DFT results

With binary-encounter-Bethe (BEB) theory on Hartree-Fock orbitals with an ωB97M-V threshold, we obtain for gaseous Al(NH3) (name: amminealuminium) (remark: not checked against measurements; a structure keeps a stray imaginary mode) a total electron ionization cross section at 50 eV of 9.31 Å², a total electron ionization cross section at 70 eV of 8.68 Å², a total electron ionization cross section at 100 eV of 7.67 Å², a total electron ionization cross section at 200 eV of 5.40 Å², a total electron ionization cross section at 500 eV of 2.93 Å² and a total electron ionization cross section at 1000 eV of 1.72 Å².

Calculations on gaseous Mn(MeCp)(CO)2 (name: dicarbonyl(methylcyclopentadienyl)manganese) with binary-encounter-Bethe (BEB) theory on Hartree-Fock orbitals with an ωB97M-V threshold (remark: not checked against measurements; Hartree-Fock's electronic state may differ from DFT's; a ground state's spin is unsure) yield a total electron ionization cross section at 50 eV of 18.3 Å², a total electron ionization cross section at 70 eV of 20.1 Å², a total electron ionization cross section at 100 eV of 20.2 Å², a total electron ionization cross section at 200 eV of 16.9 Å², a total electron ionization cross section at 500 eV of 10.4 Å² and a total electron ionization cross section at 1000 eV of 6.43 Å².

With binary-encounter-Bethe (BEB) theory on Hartree-Fock orbitals with an ωB97M-V threshold, we obtain for gaseous Ta(NMe2)3 (name: tris(dimethylamido)tantalum) (remark: not checked against measurements; Hartree-Fock's electronic state may differ from DFT's) a total electron ionization cross section at 50 eV of 28.4 Å², a total electron ionization cross section at 70 eV of 29.7 Å², a total electron ionization cross section at 100 eV of 28.7 Å², a total electron ionization cross section at 200 eV of 22.6 Å², a total electron ionization cross section at 500 eV of 13.2 Å² and a total electron ionization cross section at 1000 eV of 7.97 Å².

Calculations on gaseous NbO(OH) (name: hydroxooxoniobium) with binary-encounter-Bethe (BEB) theory on Hartree-Fock orbitals with an ωB97M-V threshold (remark: not checked against measurements; Hartree-Fock's electronic state may differ from DFT's) yield a total electron ionization cross section at 50 eV of 7.23 Å², a total electron ionization cross section at 70 eV of 7.77 Å², a total electron ionization cross section at 100 eV of 7.75 Å², a total electron ionization cross section at 200 eV of 6.45 Å², a total electron ionization cross section at 500 eV of 3.95 Å² and a total electron ionization cross section at 1000 eV of 2.44 Å².

Calculations on gaseous InMe(OAc) (name: (acetato)(methyl)indium) with binary-encounter-Bethe (BEB) theory on Hartree-Fock orbitals with an ωB97M-V threshold (remark: not checked against measurements) yield a total electron ionization cross section at 50 eV of 12.3 Å², a total electron ionization cross section at 70 eV of 13.5 Å², a total electron ionization cross section at 100 eV of 13.5 Å², a total electron ionization cross section at 200 eV of 11.3 Å², a total electron ionization cross section at 500 eV of 6.97 Å² and a total electron ionization cross section at 1000 eV of 4.33 Å².

With binary-encounter-Bethe (BEB) theory on Hartree-Fock orbitals with an ωB97M-V threshold, we obtain for gaseous HfCl(OH) (name: chloro(hydroxo)hafnium) (remark: not checked against measurements; Hartree-Fock's electronic state may differ from DFT's; the spin-orbit correction may lower a closed shell slightly too much) a total electron ionization cross section at 50 eV of 9.49 Å², a total electron ionization cross section at 70 eV of 9.75 Å², a total electron ionization cross section at 100 eV of 9.32 Å², a total electron ionization cross section at 200 eV of 7.28 Å², a total electron ionization cross section at 500 eV of 4.25 Å² and a total electron ionization cross section at 1000 eV of 2.58 Å².

With binary-encounter-Bethe (BEB) theory on Hartree-Fock orbitals with an ωB97M-V threshold, we obtain for gaseous SiMe3(NEtMe) (name: (ethylmethylamino)trimethylsilane) (remark: not checked against measurements) a total electron ionization cross section at 50 eV of 20.9 Å², a total electron ionization cross section at 70 eV of 22.2 Å², a total electron ionization cross section at 100 eV of 21.6 Å², a total electron ionization cross section at 200 eV of 17.0 Å², a total electron ionization cross section at 500 eV of 9.87 Å² and a total electron ionization cross section at 1000 eV of 5.96 Å².

With binary-encounter-Bethe (BEB) theory on Hartree-Fock orbitals with an ωB97M-V threshold, we obtain for gaseous Cu(thd) (name: (2,2,6,6-tetramethyl-3,5-heptanedionato)copper) (remark: not checked against measurements; its ionization threshold is unsure; Hartree-Fock's electronic state may differ from DFT's) a total electron ionization cross section at 50 eV of 26.7 Å², a total electron ionization cross section at 70 eV of 29.6 Å², a total electron ionization cross section at 100 eV of 30.1 Å², a total electron ionization cross section at 200 eV of 25.6 Å², a total electron ionization cross section at 500 eV of 16.0 Å² and a total electron ionization cross section at 1000 eV of 9.97 Å².

With binary-encounter-Bethe (BEB) theory on Hartree-Fock orbitals with an ωB97M-V threshold, we obtain for gaseous AlH(nPr) (name: hydrido(propyl)aluminium) (remark: not checked against measurements) a total electron ionization cross section at 50 eV of 11.9 Å², a total electron ionization cross section at 70 eV of 12.2 Å², a total electron ionization cross section at 100 eV of 11.5 Å², a total electron ionization cross section at 200 eV of 8.75 Å², a total electron ionization cross section at 500 eV of 4.97 Å² and a total electron ionization cross section at 1000 eV of 2.97 Å².

Calculations on gaseous Ga(NEtMe)3 (name: tris(ethylmethylamido)gallium) with binary-encounter-Bethe (BEB) theory on Hartree-Fock orbitals with an ωB97M-V threshold (remark: not checked against measurements) yield a total electron ionization cross section at 50 eV of 31.1 Å², a total electron ionization cross section at 70 eV of 33.3 Å², a total electron ionization cross section at 100 eV of 32.7 Å², a total electron ionization cross section at 200 eV of 26.3 Å², a total electron ionization cross section at 500 eV of 15.7 Å² and a total electron ionization cross section at 1000 eV of 9.65 Å².

Calculations on gaseous BiPh2 (name: diphenylbismuth) with binary-encounter-Bethe (BEB) theory on Hartree-Fock orbitals with an ωB97M-V threshold (remark: not checked against measurements) yield a total electron ionization cross section at 50 eV of 28.3 Å², a total electron ionization cross section at 70 eV of 29.5 Å², a total electron ionization cross section at 100 eV of 28.4 Å², a total electron ionization cross section at 200 eV of 22.1 Å², a total electron ionization cross section at 500 eV of 12.8 Å² and a total electron ionization cross section at 1000 eV of 7.71 Å².

With binary-encounter-Bethe (BEB) theory on Hartree-Fock orbitals with an ωB97M-V threshold, we obtain for gaseous InH2(NEtMe) (name: (ethylmethylamido)dihydridoindium) (remark: not checked against measurements) a total electron ionization cross section at 50 eV of 14.5 Å², a total electron ionization cross section at 70 eV of 15.4 Å², a total electron ionization cross section at 100 eV of 15.0 Å², a total electron ionization cross section at 200 eV of 12.1 Å², a total electron ionization cross section at 500 eV of 7.23 Å² and a total electron ionization cross section at 1000 eV of 4.43 Å².

Calculations on gaseous Au(NH3) (name: amminegold) with binary-encounter-Bethe (BEB) theory on Hartree-Fock orbitals with an ωB97M-V threshold (remark: not checked against measurements; Hartree-Fock's electronic state may differ from DFT's) yield a total electron ionization cross section at 50 eV of 9.58 Å², a total electron ionization cross section at 70 eV of 9.96 Å², a total electron ionization cross section at 100 eV of 9.69 Å², a total electron ionization cross section at 200 eV of 7.83 Å², a total electron ionization cross section at 500 eV of 4.71 Å² and a total electron ionization cross section at 1000 eV of 2.89 Å².

With binary-encounter-Bethe (BEB) theory on Hartree-Fock orbitals with an ωB97M-V threshold, we obtain for gaseous GaH(OtBu) (name: (tert-butoxo)hydridogallium) (remark: not checked against measurements) a total electron ionization cross section at 50 eV of 14.1 Å², a total electron ionization cross section at 70 eV of 15.2 Å², a total electron ionization cross section at 100 eV of 14.9 Å², a total electron ionization cross section at 200 eV of 12.1 Å², a total electron ionization cross section at 500 eV of 7.37 Å² and a total electron ionization cross section at 1000 eV of 4.57 Å².

With binary-encounter-Bethe (BEB) theory on Hartree-Fock orbitals with an ωB97M-V threshold, we obtain for gaseous In(allyl)3 (name: tris(allyl)indium) (remark: not checked against measurements) a total electron ionization cross section at 50 eV of 25.4 Å², a total electron ionization cross section at 70 eV of 26.8 Å², a total electron ionization cross section at 100 eV of 26.0 Å², a total electron ionization cross section at 200 eV of 20.6 Å², a total electron ionization cross section at 500 eV of 12.1 Å² and a total electron ionization cross section at 1000 eV of 7.40 Å².

With binary-encounter-Bethe (BEB) theory on Hartree-Fock orbitals with an ωB97M-V threshold, we obtain for gaseous Mg(OEt) (name: ethoxomagnesium) (remark: not checked against measurements) a total electron ionization cross section at 50 eV of 9.90 Å², a total electron ionization cross section at 70 eV of 10.2 Å², a total electron ionization cross section at 100 eV of 9.79 Å², a total electron ionization cross section at 200 eV of 7.64 Å², a total electron ionization cross section at 500 eV of 4.44 Å² and a total electron ionization cross section at 1000 eV of 2.68 Å².

With binary-encounter-Bethe (BEB) theory on Hartree-Fock orbitals with an ωB97M-V threshold, we obtain for gaseous HfMeF2 (name: difluoro(methyl)hafnium) (remark: not checked against measurements; Hartree-Fock's electronic state may differ from DFT's) a total electron ionization cross section at 50 eV of 7.91 Å², a total electron ionization cross section at 70 eV of 8.65 Å², a total electron ionization cross section at 100 eV of 8.72 Å², a total electron ionization cross section at 200 eV of 7.35 Å², a total electron ionization cross section at 500 eV of 4.57 Å² and a total electron ionization cross section at 1000 eV of 2.84 Å².

With binary-encounter-Bethe (BEB) theory on Hartree-Fock orbitals with an ωB97M-V threshold, we obtain for gaseous Ir(C2H4) (name: (ethylene)iridium) (remark: not checked against measurements; Hartree-Fock's electronic state may differ from DFT's) a total electron ionization cross section at 50 eV of 11.6 Å², a total electron ionization cross section at 70 eV of 12.0 Å², a total electron ionization cross section at 100 eV of 11.6 Å², a total electron ionization cross section at 200 eV of 9.14 Å², a total electron ionization cross section at 500 eV of 5.37 Å² and a total electron ionization cross section at 1000 eV of 3.26 Å².

Calculations on gaseous HfCpH (name: (cyclopentadienyl)hydridohafnium) with binary-encounter-Bethe (BEB) theory on Hartree-Fock orbitals with an ωB97M-V threshold (remark: not checked against measurements; Hartree-Fock's electronic state may differ from DFT's; a ground state's spin is unsure; spin-contaminated; a structure keeps a stray imaginary mode) yield a total electron ionization cross section at 50 eV of 16.4 Å², a total electron ionization cross section at 70 eV of 16.8 Å², a total electron ionization cross section at 100 eV of 15.9 Å², a total electron ionization cross section at 200 eV of 12.3 Å², a total electron ionization cross section at 500 eV of 7.09 Å² and a total electron ionization cross section at 1000 eV of 4.27 Å².

Calculations on gaseous Ni(OMe) (name: methoxonickel) with binary-encounter-Bethe (BEB) theory on Hartree-Fock orbitals with an ωB97M-V threshold (remark: not checked against measurements; Hartree-Fock's electronic state may differ from DFT's) yield a total electron ionization cross section at 50 eV of 7.06 Å², a total electron ionization cross section at 70 eV of 7.58 Å², a total electron ionization cross section at 100 eV of 7.57 Å², a total electron ionization cross section at 200 eV of 6.43 Å², a total electron ionization cross section at 500 eV of 4.11 Å² and a total electron ionization cross section at 1000 eV of 2.61 Å².

Calculations on gaseous Mo(CO)2(PH3) (name: dicarbonyl(phosphine)molybdenum) with binary-encounter-Bethe (BEB) theory on Hartree-Fock orbitals with an ωB97M-V threshold (remark: not checked against measurements; Hartree-Fock's electronic state may differ from DFT's) yield a total electron ionization cross section at 50 eV of 16.3 Å², a total electron ionization cross section at 70 eV of 17.0 Å², a total electron ionization cross section at 100 eV of 16.5 Å², a total electron ionization cross section at 200 eV of 13.2 Å², a total electron ionization cross section at 500 eV of 7.80 Å² and a total electron ionization cross section at 1000 eV of 4.74 Å².

With binary-encounter-Bethe (BEB) theory on Hartree-Fock orbitals with an ωB97M-V threshold, we obtain for gaseous Te(iPr)2 (name: diisopropyltellurium) (remark: not checked against measurements) a total electron ionization cross section at 50 eV of 20.9 Å², a total electron ionization cross section at 70 eV of 21.6 Å², a total electron ionization cross section at 100 eV of 20.6 Å², a total electron ionization cross section at 200 eV of 15.8 Å², a total electron ionization cross section at 500 eV of 9.07 Å² and a total electron ionization cross section at 1000 eV of 5.44 Å².

Calculations on gaseous SiEt (name: ethylsilicon) with binary-encounter-Bethe (BEB) theory on Hartree-Fock orbitals with an ωB97M-V threshold (remark: not checked against measurements) yield a total electron ionization cross section at 50 eV of 9.73 Å², a total electron ionization cross section at 70 eV of 9.80 Å², a total electron ionization cross section at 100 eV of 9.15 Å², a total electron ionization cross section at 200 eV of 6.86 Å², a total electron ionization cross section at 500 eV of 3.85 Å² and a total electron ionization cross section at 1000 eV of 2.30 Å².

Calculations on gaseous InMe(NEt2) (name: (diethylamido)(methyl)indium) with binary-encounter-Bethe (BEB) theory on Hartree-Fock orbitals with an ωB97M-V threshold (remark: not checked against measurements) yield a total electron ionization cross section at 50 eV of 19.1 Å², a total electron ionization cross section at 70 eV of 20.3 Å², a total electron ionization cross section at 100 eV of 19.8 Å², a total electron ionization cross section at 200 eV of 15.8 Å², a total electron ionization cross section at 500 eV of 9.43 Å² and a total electron ionization cross section at 1000 eV of 5.76 Å².